Simulation summary

We ran DFT (PBEsol) on S substituting for N in Al2NP (P3m1) (1 in 9) (remark: doubtful) and found that its substitution energy is 0.26 eV.
We ran PBE+rVV10L on C substituting for N (site 2 of 8) in monoclinic TiGe₃Si₂N₈ (Pm, no. 6) (on 1 of 24 sublattice sites) (remark: doubtful: it includes the strain energy of another functional's geometry) and found that its substitution energy is 3.36 eV.
When P substituting for S in rocksalt CdS (Fm3̄m, no. 225) (on 1 of 16 sublattice sites) is calculated with LAK (remark: doubtful: it includes the strain energy of another functional's geometry), the substitution energy is 2.92 eV.
We ran SevenNet-0 (machine-learned potential) on In substituting for Ti in orthorhombic TiRuO₄ (Cmmm, no. 65) (on 1 of 4 sublattice sites) and found that its substitution energy is 4.95 eV.
When Se substituting for As in tetragonal ordered AlSb₀.₅As₀.₅ (P4̄m2, no. 115) (on 1 of 8 sublattice sites) is calculated with AM05 (remark: doubtful: it includes the strain energy of another functional's geometry), the substitution energy is 0.39 eV.
When Fe substituting for Ni in monoclinic Pt₂PdNiSi₄ (Pm, no. 6) (on 1 of 4 sublattice sites) is calculated with r2SCAN meta-GGA (remark: doubtful: it includes the strain energy of another functional's geometry), the substitution energy is 0.35 eV.
We ran DFT (PBEsol) on Hg substituting for Ga in orthorhombic ordered Ga₀.₅Al₀.₅N (Pmc2₁, no. 26) (on 1 of 8 sublattice sites) and found that its substitution energy is 5.17 eV.
When Si substituting for Ga (site 2 of 3) in Ga3AsP2 (P21) (1 in 12) is calculated with DFT (PBE) (remark: doubtful: it includes the strain energy of another functional's geometry), the substitution energy is 1.22 eV.